crystal, space group, system, theory, remark, "Q (V_Nb mechanism, equilibrium, Nb-rich, from the most stable site) [eV]", "Q (V_Nb mechanism, equilibrium, N-rich, from the most stable site) [eV]"
Nb₄N₃, "I4/mmm, No. 139", "germanium impurity atoms dissolved, rich limits set by the pure elements or spontaneous vacancies, ignoring other compounds", PBEsol on r2SCAN geometries, the same calculation in r2SCAN missed its lab check, 5.28, 3.25